zinc-blende GaP [F-43m], As migration by the interstitial mechanism, path: the lowest for long-range travel, charge +1 by PBEsol (remark: a rival form or path lies close; not checked against measurements) => lowest principal component of the activation elastic dipole tensor, transition state minus the orientation average of the ground state (positive if the crystal expands) -8.1 eV, ΔP2 (ΔP1 ≤ ΔP2 ≤ ΔP3), principal values of the saddle-point elastic dipole minus the orientation-averaged ground-state dipole, positive = expansive -1.6 eV, max. principal value of the migration dipole tensor, transition state minus orientational average of the ground state (> 0 for expansion) 6.5 eV